DFT results

[r2SCAN+rVV10] LiTlPo [R-3m]: magnetization M = 0.0 μB/atom